Calculated properties

ZnBeTe2 [R3m] was studied in DFT (r2SCAN), where its electronic permittivity by r2SCAN equals 7.33.
InSiSe3 [P-31m] was studied in DFT (r2SCAN), where its electronic permittivity by r2SCAN equals 7.68.
Within DFT (r2SCAN), B-tantalum pentoxide is found to have an electronic permittivity by r2SCAN of 5.13. Measurements on Ta2O5 (phase not stated) find an electronic permittivity of 4.84 (from refractive index squared).
CaBe2Al2N4 [P4/m] was studied in DFT (r2SCAN), where its electronic permittivity by r2SCAN equals 4.78.